First-principles data

Within DFT-PBEsol, the Pt-Ag compound Pt₂Ag (I4/mmm, no. 139) is found to have a mean atomic volume of 15.5 Å3/atom. Within DFT-PBEsol, HfTiCo₂B₆ (hafnium titanium cobalt boride) (C2/m, no. 12) (at 10 GPa) is found to have a mean atomic volume of 8.2 Å3/atom.